DFT results

formula; case; theory; remark; result
[Ta(H3SiO4)2(OH)3(H2O)] in water; "distorted octahedral, singlet, ligand bound by 2 O, protonated at O ×6; ligand, in any protonation state: silicate"; ωB97M-V/SMD//B3LYP-D4 with no outer waters; -; "E_HOMO -11.132 eV; LUMO energy level (E_LUMO, potentially a diffuse state) 0.487 eV; solvation energy from a continuum solvent model -192.5 kJ mol⁻¹; molecular dipole moment 13.31 D"
[In(C5H10NO2S)(H2O)4]²⁺ complex in water; "pentagonal bipyramidal, singlet, ligand bound by 1 amine N, 1 carboxyl O and 1 thioether S; ligand, in any protonation state: L-methioninate"; ωB97M-V/SMD//B3LYP-D4 with no outer waters; -; "E_HOMO -9.940 eV; LUMO energy level (E_LUMO, potentially a diffuse state) 0.013 eV; solvation energy from a continuum solvent model -950.0 kJ mol⁻¹; electric dipole moment μ (centre-of-mass origin) 19.74 D"
aqueous species C2H7NO; "singlet, protonated at alcohol O; ligand, in any protonation state: ethanolamine"; ωB97M-V/SMD//B3LYP-D4 with no outer waters; -; "E_HOMO -9.259 eV; LUMO energy level (E_LUMO, potentially a diffuse state) 1.244 eV; solvation energy from a continuum solvent model -39.8 kJ mol⁻¹; molecular dipole moment 1.69 D"
aqueous I⁻; singlet; ωB97M-V/SMD//B3LYP-D4 with no outer waters; -; "E_HOMO -8.031 eV; LUMO energy level (E_LUMO, potentially a diffuse state) 1.075 eV; solvation energy from a continuum solvent model -234.9 kJ mol⁻¹"
[MoF3(OH)3]²⁻ in aqueous solution; octahedrally coordinated, triplet spin state; ωB97M-V/SMD//B3LYP-D4 with no outer waters; a species may have a lower form; "E_HOMO -7.433 eV; LUMO energy level (E_LUMO, potentially a diffuse state) 0.682 eV; solvation energy from a continuum solvent model -913.0 kJ mol⁻¹; electric dipole moment μ (centre-of-mass origin) 7.11 D"
aqueous [Fe(C3H7NO2)(OH)(H2O)4]²⁺; "octahedral, sextet, ligand bound by 1 carboxyl O, protonated at amine N; ligand, in any protonation state: L-alaninate"; ωB97M-V/SMD//B3LYP-D4 with no outer waters; -; "E_HOMO -10.716 eV; LUMO energy level (E_LUMO, potentially a diffuse state) -1.335 eV; solvation energy from a continuum solvent model -898.3 kJ mol⁻¹; electric dipole moment μ (centre-of-mass origin) 18.40 D"
[NbOF(OH)4]²⁻ in aqueous solution; oct., spin mult. 1; ωB97M-V/SMD//B3LYP-D4 with no outer waters; -; "E_HOMO -9.855 eV; LUMO energy level (E_LUMO, potentially a diffuse state) 0.911 eV; solvation energy from a continuum solvent model -913.9 kJ mol⁻¹; electric dipole moment μ (centre-of-mass origin) 5.12 D"
[Pd(OH)3(H2O)]⁻ in aqueous solution; singlet, square-planar structure; ωB97M-V/SMD//B3LYP-D4 with no outer waters; -; "E_HOMO -8.531 eV; LUMO energy level (E_LUMO, potentially a diffuse state) 0.798 eV; solvation energy from a continuum solvent model -355.0 kJ mol⁻¹; electric dipole moment μ (centre-of-mass origin) 6.03 D"
aqueous [Pb(C2H4O7P2)(H2O)]²⁻; "distorted pyramidal, with the ion at the apex, singlet, ligand bound by 3 phosphoryl O, protonated at alcohol O; ligand, in any protonation state: 1-hydroxyethane-1,1-diphosphonate"; ωB97M-V/SMD//B3LYP-D4 with no outer waters; -; "E_HOMO -9.209 eV; LUMO energy level (E_LUMO, potentially a diffuse state) 0.918 eV; solvation energy from a continuum solvent model -913.7 kJ mol⁻¹; electric dipole moment μ (centre-of-mass origin) 22.94 D"
[WO(C2O4)(OH)2(H2O)] in water; "distorted octahedral, singlet, ligand bound by 2 carboxyl O; ligand, in any protonation state: oxalate"; ωB97M-V/SMD//B3LYP-D4 with no outer waters; -; "E_HOMO -10.588 eV; LUMO energy level (E_LUMO, potentially a diffuse state) -0.440 eV; solvation energy from a continuum solvent model -177.1 kJ mol⁻¹; molecular dipole moment 15.43 D"
aqueous [Ta(C4H4O6)(OH)3(H2O)]; "distorted octahedral, singlet, ligand bound by 1 alcohol O and 1 carboxyl O, protonated at alcohol O and carboxyl O; ligand, in any protonation state: L-tartrate"; ωB97M-V/SMD//B3LYP-D4 with no outer waters; -; "E_HOMO -10.215 eV; LUMO energy level (E_LUMO, potentially a diffuse state) 0.641 eV; solvation energy from a continuum solvent model -177.1 kJ mol⁻¹; molecular dipole moment 11.58 D"
[In(C4H4O6)(OH)(H2O)2] in water; "distorted octahedral, singlet, ligand bound by 1 alcohol OH and 2 carboxyl O, protonated at alcohol O and coordinated alcohol O; ligand, in any protonation state: L-tartrate"; ωB97M-V/SMD//B3LYP-D4 with no outer waters; -; "E_HOMO -10.077 eV; LUMO energy level (E_LUMO, potentially a diffuse state) 0.237 eV; solvation energy from a continuum solvent model -283.6 kJ mol⁻¹; molecular dipole moment 22.86 D"
aqueous [Zr(C3H2O4)(OH)2(H2O)3]; "distorted pentagonal bipyramidal, singlet, ligand bound by 2 carboxyl O; ligand, in any protonation state: malonate"; ωB97M-V/SMD//B3LYP-D4 with no outer waters; -; "E_HOMO -10.042 eV; LUMO energy level (E_LUMO, potentially a diffuse state) 0.555 eV; solvation energy from a continuum solvent model -264.5 kJ mol⁻¹; molecular dipole moment 22.19 D"
[RuF(OH)3(H2O)2]⁻ in aqueous solution; octahedral, one unpaired electron; ωB97M-V/SMD//B3LYP-D4 with no outer waters; -; "E_HOMO -7.805 eV; LUMO energy level (E_LUMO, potentially a diffuse state) 0.722 eV; solvation energy from a continuum solvent model -414.6 kJ mol⁻¹; electric dipole moment μ (centre-of-mass origin) 11.25 D"
aqueous [Pd(NO3)(H2O)3]⁺; "square planar, singlet, ligand bound by 1 O; ligand, in any protonation state: nitrate"; ωB97M-V/SMD//B3LYP-D4 with no outer waters; -; "E_HOMO -10.653 eV; LUMO energy level (E_LUMO, potentially a diffuse state) -0.991 eV; solvation energy from a continuum solvent model -382.5 kJ mol⁻¹; electric dipole moment μ (centre-of-mass origin) 17.06 D"
[WO2(C3H3O4)(OH)(H2O)] in water; "distorted octahedral, singlet, ligand bound by 2 carboxyl O, protonated at carboxyl O; ligand, in any protonation state: malonate"; ωB97M-V/SMD//B3LYP-D4 with no outer waters; -; "E_HOMO -10.873 eV; LUMO energy level (E_LUMO, potentially a diffuse state) 0.551 eV; solvation energy from a continuum solvent model -172.4 kJ mol⁻¹; molecular dipole moment 15.57 D"